Calculated properties

mBEEF predicts that Zr2Pt3Si4 in Cmce (remark: doubtful: it includes the strain energy of another functional's geometry) has an E_form of -0.9 eV atom⁻¹. DFT (PBEsol) gives hexagonal Zr2TiNbN4 in P-6m2 an E_form of -1.7 eV atom⁻¹. r2SCAN+D3(BJ)-ATM gives trigonal MoVC2 in P-3m1 an E_form of -0.2 eV atom⁻¹. DFT (r2SCAN) gives tetragonal Cd3Hg2S4Se in I-4m2 an E_form of -0.6 eV atom⁻¹. r2SCAN-L predicts that tetragonal Fe3Al5 in P4/mmm (remark: doubtful: it includes the strain energy of another functional's geometry) has an E_form of -0.3 eV atom⁻¹. DFT (LDA) gives LaVO4 in P4/nbm (remark: doubtful: it includes the strain energy of another functional's geometry) an E_form of -3.2 eV atom⁻¹. SevenNet-l3i5 (machine-learned potential) predicts that cubic Sr4AgAu3Bi4 in P-43m has an E_form of -0.7 eV atom⁻¹. hybrid DFT (HSE06) gives rhombohedral Cs4KCuBi2 in R-3m an E_form of -0.3 eV atom⁻¹. MACE-MPA-0 (machine-learned potential) gives tetragonal BaSrMg2Bi4 in I4mm an E_form of -0.6 eV atom⁻¹. hybrid DFT (HSE06) gives monoclinic LaAl3O6 in C2/c an E_form of -3.2 eV atom⁻¹. DFT (r2SCAN) predicts that rhombohedral Mg8Ag6Sn in R-3 has an E_form of -0.1 eV atom⁻¹. SevenNet-l3i5 (machine-learned potential) predicts that tetragonal K2AsOF5 in I4mm has an E_form of -2.4 eV atom⁻¹. hybrid DFT (HSE06) gives orthorhombic Sr2Zn2BiAsF2 in Imma an E_form of -1.9 eV atom⁻¹. SevenNet-l3i5 (machine-learned potential) predicts that cubic DyAl3 in Pm-3m has an E_form of -0.4 eV atom⁻¹. DFT (r2SCAN) gives monoclinic Ca4Cd2AsPSb2 in Cm an E_form of -1.0 eV atom⁻¹. DFT (LDA) gives monoclinic Sr4AsPClBr in P2/m (remark: doubtful: it includes the strain energy of another functional's geometry) an E_form of -1.7 eV atom⁻¹. rVV10 predicts that monoclinic MnSnSe4 in P2/m has an E_form of -0.3 eV atom⁻¹. DFT (PBEsol) predicts that hexagonal BaPtZn in P-6m2 has an E_form of -0.6 eV atom⁻¹. SCAN+rVV10 gives tetragonal bismuth niobate in I4_1/a (remark: doubtful: it includes the strain energy of another functional's geometry) an E_form of -2.3 eV atom⁻¹. MS1 predicts that orthorhombic ScPt2Ge in Cmcm has an E_form of -1.1 eV atom⁻¹. rev-vdW-DF2 predicts that hexagonal Ag3Sn in P6_3/mmc (remark: doubtful: it includes the strain energy of another functional's geometry) has an E_form of 0.0 eV atom⁻¹. When Ag3Sn (Pmmn) is measured, the formation enthalpy is -16.8 kJ/mol, or -0.0435 eV/atom (298 K). MACE-MPA-0 (machine-learned potential) gives monoclinic Mn2CoIrNi5 in Cm an E_form of -0.1 eV atom⁻¹. PET-OMat-S (machine-learned potential) predicts that a 2D sheet of trigonal nickel selenide in P-3m1 (1-layer) (remark: doubtful: it includes the strain energy of another functional's geometry) has an E_form of -0.3 eV atom⁻¹. DFT (LDA) gives trigonal TiNb3S8 in P-3m1 an E_form of -1.4 eV atom⁻¹. DFT (PBEsol) gives tetragonal Be2SnSiSb4 in I-4 an E_form of 0.1 eV atom⁻¹. DFT (r2SCAN) gives GdPdCd in P-62m (remark: doubtful: it includes the strain energy of another functional's geometry) an E_form of -0.7 eV atom⁻¹. r2SCAN+rVV10 gives tetragonal Nb4CoAs in P4/mcc an E_form of -0.3 eV atom⁻¹. SevenNet-l3i5 (machine-learned potential) gives orthorhombic CrMoC in Ima2 an E_form of 0.0 eV atom⁻¹. hybrid DFT (HSE06) predicts that Ga2Al2NP3 in P3m1 (remark: doubtful: it includes the strain energy of another functional's geometry) has an E_form of -0.5 eV atom⁻¹. DFT (LDA) predicts that tetragonal Ti2Ir in I4/mmm (remark: doubtful: it includes the strain energy of another functional's geometry) has an E_form of -0.7 eV atom⁻¹. BEEF-vdW predicts that cubic Sc6SnGeN in F-43m has an E_form of -0.8 eV atom⁻¹. DFT (LDA) gives monoclinic SrNi2In2 in C2/m (remark: doubtful: it includes the strain energy of another functional's geometry) an E_form of -0.3 eV atom⁻¹.